Calculated properties

Rh₄La₂GeSb₃ [No. 115] / r2SCAN (remark: metallic, and in good metals electrons carry most of the heat) / bulk over shear modulus: 3.02 / longitudinal sound speed: 4.53 km/s / transverse sound speed: 2.17 km/s / mean sound speed: 2.44 km/s / Debye temperature: 264 K / minimum lattice thermal conductivity: 0.65 W/(m K)
Zr4CoAu [P4/mcc] / r2SCAN / permittivity at 633 nm (ε1): -6.3 / permittivity at 633 nm (ε2): 17
TbTeI [No. 59] / r2SCAN+rVV10 / volume: 38 Å³ per atom
PuRbF₄ [No. 62] / r2SCAN shifted to the HSE06 gap / onset of direct absorption at 1 per μm: 3.79 eV / theoretical onset above band gap: 0.10 eV / onset of direct absorption at 10 per μm: 7.29 eV / direct absorption at 589 nm: 0.00 per μm / efficiency of an ideal solar cell 0.5 μm thick by direct absorption: 0.2 %
Ti₅FeN₆ [No. 12] / HSE06 / theoretical band gap: 0.0 eV
Co₁₃Y₃B₂ [No. 191] / r2SCAN / mean Bader charge (Y): 1.67 e / mean Bader charge (Co): -0.30 e / mean Bader charge (B): -0.52 e
Pd₂HgCsF₈ [No. 2] / r2SCAN shifted to the HSE06 gap / theoretical onset above band gap: 0.06 eV / onset of direct absorption at 10 per μm: 0.81 eV / direct absorption at 589 nm: 0.00 per μm / efficiency of an ideal solar cell 0.5 μm thick by direct absorption: 13.2 %
FeYB₄ [No. 55] / r2SCAN / field gradient Vzz (Y): -2.08 ×10²¹ V/m² / field gradient's asymmetry (Y): 0.14 / field gradient Vzz (Fe): -1.13 ×10²¹ V/m² / field gradient's asymmetry (Fe): 0.61